At the DFT-PBE level, trigonal lithium zirconium nitride (Li$_{2}$ZrN$_{2}$) in P$\bar{3}$m1, No. 164 shows a theoretical density of 4.32 g cm⁻³, an energy relative to competing phases of -155 meV per atom and a cohesive energy E$_{c}$ of 5.13 eV per atom.
At the r2SCAN+U level, hexagonal lithium peroxide shows a theoretical density of 2.39 g cm⁻³. In experiments on it, the density is 2.3 g/cm³.
According to DFT-r2SCAN, MnFeCo2 in P4/mmm has a theoretical density of 8.27 g cm⁻³ and a DOS at E$_{F}$ of 0.32 per eV per atom.
According to DFT-PBE, cubic FeMoO4 in F-43m has a theoretical density of 2.32 g cm⁻³, an energy relative to competing phases of 5 meV per atom, a cohesive energy E$_{c}$ of 5.66 eV per atom and a DOS at E$_{F}$ of 0.55 per eV per atom. As measured, FeMoO4 (β (MnMoO4 type, monoclinic), C2/m) has a density of 4.368 g/cm³ (X-ray density).
At the DFT-r2SCAN level, triclinic Zn$_{3}$Cs$_{2}$N$_{2}$S in P1, No. 1 shows a theoretical density of 4.24 g cm⁻³, an energy relative to competing phases of 58 meV per atom and a cohesive energy E$_{c}$ of 2.71 eV per atom.
At the DFT-r2SCAN level, hexagonal CaMnGe (calcium manganese germanide) in P6$_{3}$/mmc, No. 194 shows a theoretical density of 4.24 g cm⁻³, an energy relative to competing phases of 164 meV per atom, a cohesive energy E$_{c}$ of 3.52 eV per atom and a DOS at E$_{F}$ of 0.11 per eV per atom.
According to DFT-r2SCAN, tetragonal Ba$_{2}$ZrTcO$_{6}$ (barium zirconium technetium oxide) in I4/mcm, No. 140 has a theoretical density of 6.64 g cm⁻³, an energy relative to competing phases of 9 meV per atom and a cohesive energy E$_{c}$ of 6.30 eV per atom.
At the DFT-r2SCAN level, orthorhombic CaY$_{2}$Ni$_{2}$Si$_{4}$ (calcium yttrium nickel silicide) in Cmcm, No. 63 shows a theoretical density of 4.42 g cm⁻³, a cohesive energy E$_{c}$ of 5.02 eV per atom and a DOS at E$_{F}$ of 0.43 per eV per atom.
At the DFT-PBE level, ScNbCo2Sb2 in P-4m2 shows a theoretical density of 7.63 g cm⁻³ and a cohesive energy E$_{c}$ of 5.04 eV per atom.
At the DFT-r2SCAN level, trigonal KAlTiO$_{4}$ (potassium aluminum titanium oxide) in P31c, No. 159 shows a theoretical density of 2.58 g cm⁻³ and a cohesive energy E$_{c}$ of 5.98 eV per atom.
According to DFT-r2SCAN, orthorhombic EuBrCl in Pnma, No. 62 has a theoretical density of 5.51 g cm⁻³, an energy relative to competing phases of -18 meV per atom and a cohesive energy E$_{c}$ of 4.17 eV per atom.
At the r2SCAN+rVV10 level, PbHg2Br2 in Pnma shows a theoretical density of 8.41 g cm⁻³, a cohesive energy E$_{c}$ of 2.07 eV per atom and a DOS at E$_{F}$ of 0.03 per eV per atom.
According to r2SCAN+rVV10, monoclinic Tl$_{3}$BSe$_{3}$ in P2$_{1}$/m, No. 11 has a theoretical density of 7.53 g cm⁻³, an energy relative to competing phases of -7 meV per atom and a cohesive energy E$_{c}$ of 3.45 eV per atom.
At the DFT-r2SCAN level, monoclinic BeBa$_{2}$Li$_{2}$Si$_{5}$O$_{14}$ in P2$_{1}$, No. 4 shows a theoretical density of 3.71 g cm⁻³, an energy relative to competing phases of 30 meV per atom and a cohesive energy E$_{c}$ of 6.12 eV per atom.
According to DFT-PBE, tetragonal TbMn$_{2}$Si$_{2}$ (terbium manganese silicide) in I4/mmm, No. 139 has a theoretical density of 6.85 g cm⁻³, an energy relative to competing phases of -73 meV per atom and a DOS at E$_{F}$ of 0.50 per eV per atom.
At the r2SCAN+rVV10 level, orthorhombic silver copper sulfide (AgCuS) in Cmcm, No. 63 shows a theoretical density of 6.35 g cm⁻³, an energy relative to competing phases of 35 meV per atom and a cohesive energy E$_{c}$ of 3.62 eV per atom. Experiment gives it a density of 6.194 g/cm³ (stromeyerite, X-ray density).
At the DFT-r2SCAN level, A15 IrTi$_{3}$ shows a theoretical density of 8.90 g cm⁻³, an energy relative to competing phases of -27 meV per atom, a cohesive energy E$_{c}$ of 5.91 eV per atom and a DOS at E$_{F}$ of 0.94 per eV per atom.
At the DFT-r2SCAN level, cubic intermetallic Pa$_{2}$CuGa$_{6}$ in Fm$\bar{3}$m, No. 225 shows a theoretical density of 9.46 g cm⁻³, an energy relative to competing phases of 38 meV per atom, a cohesive energy E$_{c}$ of 4.07 eV per atom and a DOS at E$_{F}$ of 0.82 per eV per atom.
According to r2SCAN+rVV10, triclinic potassium tetrafluoromanganate(III) (KMnF$_{4}$) in P$\bar{1}$, No. 2 has a theoretical density of 3.52 g cm⁻³, an energy relative to competing phases of 49 meV per atom and a cohesive energy E$_{c}$ of 4.30 eV per atom.
According to DFT-r2SCAN, monoclinic NiV$_{3}$S$_{6}$ (nickel vanadium sulfide) in C2/m, No. 12 has a theoretical density of 4.01 g cm⁻³, an energy relative to competing phases of 42 meV per atom, a cohesive energy E$_{c}$ of 4.64 eV per atom and a DOS at E$_{F}$ of 0.35 per eV per atom.
According to r2SCAN+rVV10, pyrite-type platinum dibismuthide has a theoretical density of 13.34 g cm⁻³, an energy relative to competing phases of 7 meV per atom, a cohesive energy E$_{c}$ of 4.01 eV per atom and a DOS at E$_{F}$ of 0.268 per eV per atom. In the lab, PtBi2 (Pa-3) shows a density of 13.526 g/cm³ (pyrite, 298 K).
At the DFT-PBE level, tetragonal intermetallic CoGa$_{3}$ in P4$_{2}$/mnm, No. 136 shows a theoretical density of 7.01 g cm⁻³, a cohesive energy E$_{c}$ of 3.48 eV per atom and a DOS at E$_{F}$ of 0.22 per eV per atom.
At the r2SCAN+U level, orthorhombic V$_{2}$OBr$_{2}$ in Fddd, No. 70 shows a theoretical density of 4.90 g cm⁻³.
According to DFT-r2SCAN, LaAuCd in P-62m has a theoretical density of 9.84 g cm⁻³, an energy relative to competing phases of -29 meV per atom, a cohesive energy E$_{c}$ of 3.54 eV per atom and a DOS at E$_{F}$ of 0.82 per eV per atom.
According to DFT-r2SCAN, Mn2Os in Pnma has a theoretical density of 12.20 g cm⁻³, a cohesive energy E$_{c}$ of 4.92 eV per atom and a DOS at E$_{F}$ of 0.699 per eV per atom.
According to DFT-r2SCAN, tetragonal CoSr$_{2}$O$_{3}$Cl in P4/nmm, No. 129 has a theoretical density of 4.82 g cm⁻³, an energy relative to competing phases of 7 meV per atom and a cohesive energy E$_{c}$ of 5.01 eV per atom.
At the DFT-PBE level, hexagonal intermetallic TmPtTl in P$\bar{6}$2m, No. 189 shows a theoretical density of 14.29 g cm⁻³, an energy relative to competing phases of 107 meV per atom and a DOS at E$_{F}$ of 0.77 per eV per atom.
At the DFT-PBE level, trigonal intermetallic Tm$_{3}$Ag$_{7}$In$_{2}$ in P$\bar{3}$m1, No. 164 shows a theoretical density of 9.97 g cm⁻³, an energy relative to competing phases of 21 meV per atom and a DOS at E$_{F}$ of 0.48 per eV per atom.
According to DFT-r2SCAN, Na2CoMnO4 in Imma has a theoretical density of 4.76 g cm⁻³ and a cohesive energy E$_{c}$ of 4.43 eV per atom.
At the DFT-r2SCAN level, orthorhombic CaYTa$_{2}$N$_{4}$ (calcium yttrium tantalum nitride) in Pnnm, No. 58 shows a theoretical density of 9.49 g cm⁻³, an energy relative to competing phases of 27 meV per atom, a cohesive energy E$_{c}$ of 6.69 eV per atom and a DOS at E$_{F}$ of 0.26 per eV per atom.
According to r2SCAN+rVV10, cubic Rb$_{2}$AgFeCl$_{6}$ (rubidium silver iron chloride) in Fm$\bar{3}$m, No. 225 has a theoretical density of 3.57 g cm⁻³, an energy relative to competing phases of -25 meV per atom and a cohesive energy E$_{c}$ of 3.35 eV per atom.
According to r2SCAN+rVV10, CsFe2Te3 in Cmcm has a theoretical density of 5.31 g cm⁻³, an energy relative to competing phases of -37 meV per atom and a cohesive energy E$_{c}$ of 3.54 eV per atom.